compound  symmetry  theory  interband ε_2 averaged over 800–2500 nm
GeSbZr4  P4/mcc  r2SCAN  33
ZrTi2Co  Cmcm  r2SCAN  34
AgLa2Si2  P4/mbm  r2SCAN  20
Ag4SbSe  P4/mmm  r2SCAN  11
Ni4Pt4W  I4/mmm  r2SCAN  60
Ca4GaZn3  R-3m  r2SCAN  11
Dy3Cu4Ge4  Immm  r2SCAN  18
BaIn2PdSi  I4mm  r2SCAN  15
Ge3Rh3Sc2Zr  Amm2  r2SCAN  23
Ba2Ru2P2N  C2/m  r2SCAN  23
Ca7O2Sn3  Cmmm  r2SCAN  10
CuPSiZr  P4/nmm  r2SCAN  26
CuRh2Y2  Immm  r2SCAN  29
Mo4Si3V  I4/mcm  r2SCAN  60
InNb12Sb3  Pmmm  r2SCAN  48
CoPt2Zn  Pmmm  r2SCAN  24
InIrPtZr  I-4m2  r2SCAN  32
Au9Mg2Zn3  C222  r2SCAN  45
BiLa2Pt4Sb3  P-4m2  r2SCAN  33
Ag3IrBr8  R-3m  r²SCAN+rVV10  2.6
NiSn2Y  Immm  r2SCAN  24
B2Mg2Rh5W  P4/mbm  r2SCAN  30
AgBa2Ge4In3  P-4m2  r2SCAN  22
Al4LaNi2Sc  Amm2  r2SCAN  30